Q: What does DFT (PBEsol) give for BAlP2(11-20) (space group R3m) (d_slab = 3.5 Å)?
A: The average nearest-neighbor distance is 1.982 angstrom, the slab thickness between the outermost nuclei is 2.525 angstrom and the separation of the closest pair of atoms is 1.858 angstrom.

Q: What does DFT (PBE) give for the (110) surface of Ti2CN (space group P4/mmm) (4.3 Å film)?
A: The average nearest-neighbor distance is 2.077 angstrom, the slab thickness between the outermost nuclei is 2.234 angstrom and the separation of the closest pair of atoms is 2.043 angstrom.

Task: estimate the DFT (PBEsol) result for PtSeTe(11-20) (space group P3m1) (d_slab = 3.9 Å).
Answer: average nearest-neighbor distance 2.448 angstrom, slab thickness between the outermost nuclei 1.837 angstrom and separation of the closest pair of atoms 2.405 angstrom

Q: What does DFT (PBEsol) give for hexagonal WN(11-20) (space group P-6m2) (d_slab = 7.1 Å)?
A: The average nearest-neighbor distance is 2.123 angstrom, the slab thickness between the outermost nuclei is 5.551 angstrom and the separation of the closest pair of atoms is 2.086 angstrom.

Q: What does DFT (PBEsol) give for TaSiC2(11-20) (space group P63mc) (d_slab = 8.0 Å)?
A: The average nearest-neighbor distance is 1.907 angstrom, the slab thickness between the outermost nuclei is 6.609 angstrom and the separation of the closest pair of atoms is 1.813 angstrom.

Q: What does DFT (PBE) give for LiPd2Cu(110) (space group Fm-3m) (d_slab = 6.4 Å)?
A: The average nearest-neighbor distance is 2.548 angstrom, the slab thickness between the outermost nuclei is 4.678 angstrom and the separation of the closest pair of atoms is 2.485 angstrom.

Q: What does PBE+D3(BJ) give for a freestanding sheet of NbSSe (space group R3m) (thickness of 2 layers)?
A: The average nearest-neighbor distance is 2.507 angstrom, the out-of-plane distance between the outermost atoms is 9.312 angstrom and the average spacing between neighboring layers is 6.066 angstrom.

Task: estimate the DFT (PBEsol) result for Hf2Zr2CN3(11-20) (space group R3m) (d_slab = 4.8 Å).
Answer: average nearest-neighbor distance 2.181 angstrom, slab thickness between the outermost nuclei 3.300 angstrom and separation of the closest pair of atoms 2.102 angstrom

Task: estimate the DFT (PBE) result for a film, in (010) orientation, of ordered W0.5Mo0.5Si2 (~8 Å thick ({001} of the parent tetragonal lattice), outermost Si replaced by Ge).
Answer: average nearest-neighbor distance 2.621 angstrom, out-of-plane distance between the outermost atoms 6.759 angstrom and distance from a substituent to the closest unsubstituted atom of the slab 2.702 angstrom

Q: What does DFT (PBE) give for Ta2CSe(11-20) (space group P-6m2) (d_slab = 9.5 Å)?
A: The average nearest-neighbor distance is 2.286 angstrom, the slab thickness between the outermost nuclei is 8.873 angstrom and the separation of the closest pair of atoms is 2.037 angstrom.

Q: What does DFT (PBE) give for PdNiGe(100) (space group P4/nmm) (d_slab = 9.1 Å)?
A: The average nearest-neighbor distance is 2.412 angstrom, the slab thickness between the outermost nuclei is 7.373 angstrom and the separation of the closest pair of atoms is 2.351 angstrom.

Q: What does DFT (PBE) give for BiSbTe3(100) (space group Immm) (d_slab = 6.8 Å)?
A: The average nearest-neighbor distance is 3.030 angstrom, the slab thickness between the outermost nuclei is 5.649 angstrom and the separation of the closest pair of atoms is 2.854 angstrom.

Q: What does DFT (PBE) give for ordered In0.2Ga0.2Al0.6As(11-20) (space group R3m) (d_slab = 8.2 Å)?
A: The average nearest-neighbor distance is 2.480 angstrom, the slab thickness between the outermost nuclei is 7.228 angstrom and the separation of the closest pair of atoms is 2.447 angstrom.

Task: estimate the PBE+D3(BJ) result for a freestanding sheet of W3S4Se2 (space group Cm) (1 monolayer).
Answer: average nearest-neighbor distance 2.437 angstrom, out-of-plane distance between the outermost atoms 3.326 angstrom, lattice parameter along the a axis 3.201 angstrom and unit cell dimension b 16.62 angstrom

Q: What does DFT (PBE) give for TiTaSi4(110) (space group F222) (d_slab = 4.2 Å)?
A: The average nearest-neighbor distance is 2.514 angstrom, the slab thickness between the outermost nuclei is 2.353 angstrom and the separation of the closest pair of atoms is 2.470 angstrom.

Task: estimate the DFT (PBEsol) result for PdNi2(010) (space group Immm) (d_slab = 8.8 Å).
Answer: average nearest-neighbor distance 2.472 angstrom, slab thickness between the outermost nuclei 7.145 angstrom and separation of the closest pair of atoms 2.428 angstrom

Task: estimate the DFT (PBEsol) result for TaNbCN(11-20) (space group R3m) (d_slab = 7.8 Å).
Answer: average nearest-neighbor distance 2.092 angstrom, slab thickness between the outermost nuclei 6.327 angstrom and separation of the closest pair of atoms 2.055 angstrom

Task: estimate the PBE+D3(BJ) result for a freestanding sheet of PbSiAs2 (space group R3m) (thickness of 2 layers).
Answer: average nearest-neighbor distance 2.462 angstrom, out-of-plane distance between the outermost atoms 13.63 angstrom and average spacing between neighboring layers 8.721 angstrom

Task: estimate the DFT (PBEsol) result for In2GaNSb2(100) (space group I-4m2) (d_slab = 4.1 Å).
Answer: average nearest-neighbor distance 2.345 angstrom, slab thickness between the outermost nuclei 4.453 angstrom and separation of the closest pair of atoms 2.044 angstrom

Task: estimate the DFT (PBEsol) result for the (110) surface of zinc-blende AlAs (space group F-43m) (4.0 Å film).
Answer: average nearest-neighbor distance 2.400 angstrom, slab thickness between the outermost nuclei 2.478 angstrom and separation of the closest pair of atoms 2.400 angstrom

Task: estimate the DFT (PBE) result for CuTe2Br(010) (space group P21/c) (d_slab = 7.2 Å).
Answer: average nearest-neighbor distance 2.511 angstrom, slab thickness between the outermost nuclei 6.580 angstrom and separation of the closest pair of atoms 2.382 angstrom

Q: What does DFT (LDA) give for the (100) surface of SnSi2CGe2 (space group Imm2) (5.6 Å film)?
A: The average nearest-neighbor distance is 2.079 angstrom, the slab thickness between the outermost nuclei is 4.559 angstrom and the separation of the closest pair of atoms is 1.767 angstrom.

Q: What does DFT (LDA) give for ordered In0.5Ga0.5P0.5As0.5(11-20) (space group R3m) (d_slab = 4.0 Å)?
A: The average nearest-neighbor distance is 2.364 angstrom, the slab thickness between the outermost nuclei is 2.847 angstrom and the separation of the closest pair of atoms is 2.269 angstrom.

Q: What does DFT (PBEsol) give for rutile-type IrO2(001) (d_slab = 6.3 Å)?
A: The average nearest-neighbor distance is 1.909 angstrom, the slab thickness between the outermost nuclei is 4.823 angstrom and the separation of the closest pair of atoms is 1.884 angstrom.

Q: What does DFT (PBEsol) give for the (110) surface of CrB4 (space group Immm) (9.7 Å film)?
A: The average nearest-neighbor distance is 1.775 angstrom, the slab thickness between the outermost nuclei is 7.994 angstrom and the separation of the closest pair of atoms is 1.641 angstrom.

Q: What does DFT (PBE) give for the (11-20) surface of alpha-Ti (space group P63/mmc) (8.8 Å film)?
A: The average nearest-neighbor distance is 2.762 angstrom, the slab thickness between the outermost nuclei is 7.115 angstrom and the separation of the closest pair of atoms is 2.733 angstrom.

Task: estimate the DFT (PBEsol) result for ordered InAs0.6Sb0.4(11-20) (space group R3m) (d_slab = 4.4 Å).
Answer: average nearest-neighbor distance 2.635 angstrom, slab thickness between the outermost nuclei 3.126 angstrom and separation of the closest pair of atoms 2.591 angstrom

Task: estimate the PBE+D3(BJ) result for a freestanding sheet of InGa5Te6 (space group Cm) (1 monolayer).
Answer: average nearest-neighbor distance 2.591 angstrom, out-of-plane distance between the outermost atoms 5.699 angstrom, lattice parameter along the a axis 4.121 angstrom and unit cell dimension b 23.66 angstrom

Q: What does PBE+D3(BJ) give for a freestanding sheet of CdSnS3 (space group R3m) (thickness of 2 layers)?
A: The average nearest-neighbor distance is 2.559 angstrom, the out-of-plane distance between the outermost atoms is 14.72 angstrom and the average spacing between neighboring layers is 8.559 angstrom.

Task: estimate the r2SCAN+D3(BJ) result for a freestanding sheet of TiMoTe4 (space group Pmn21) (1 monolayer).
Answer: average nearest-neighbor distance 2.740 angstrom, out-of-plane distance between the outermost atoms 4.101 angstrom, lattice parameter along the a axis 3.370 angstrom and unit cell dimension b 6.546 angstrom

Task: estimate the DFT (PBEsol) result for a film, in (110) orientation, of NiAl (thickness ≈ 14 Å, Fe substituted for the outermost Al).
Answer: average nearest-neighbor distance 2.443 angstrom, out-of-plane distance between the outermost atoms 12.15 angstrom and distance from a substituent to the closest unsubstituted atom of the slab 2.456 angstrom

Q: What does DFT (PBEsol) give for Nb2CN(10-10) (space group P-3m1) (d_slab = 10.4 Å)?
A: The average nearest-neighbor distance is 2.153 angstrom, the slab thickness between the outermost nuclei is 9.050 angstrom and the separation of the closest pair of atoms is 2.105 angstrom.